{"formula": "Ti2Ni2Cu2InAl", "sg": "P-4m2", "case": "Ta substituting for Ti (14-fold site), 1 in 8", "xc": "PBEsol", "substitution energy [eV]": 0.74}
{"formula": "Yb₂Au₂Pb", "sg": "P4/mbm, #127", "case": "Sn_Pb center, 1/6 substitution", "xc": "MACE-MPA-0 (machine-learned potential)", "substitution energy [eV]": -0.18}